compound	theory	result
oxidative addition reaction RhH(CO)3 + HI → RhH2I(CO)3 in the gas phase	ωB97X-D3(BJ)	transition-state entropy at 298 K and 1 bar (relative to the separated reactants, singlet path) -137.3 J/(mol K); zero-point contribution to the transition-state enthalpy (relative to the separated reactants, singlet path) 3.7 kJ/mol
gas-phase ligand exchange MoHCp(CO)3 + AlH3 → MoH2(CO)3 + AlH2Cp	ωB97X-D3(BJ)	transition-state entropy at 298 K and 1 bar (relative to the separated reactants, singlet path, step 1 of 2) -151.8 J/(mol K); zero-point contribution to the transition-state enthalpy (relative to the separated reactants, singlet path, step 1 of 2) 6.5 kJ/mol